DFT results

At the DFT (PBEsol) level, Ta$_2$SiGe [Pmm2, no. 25] (under uniaxial strain of +0.5% in the [010] direction) shows a volume of 16.1 Å^3/atom.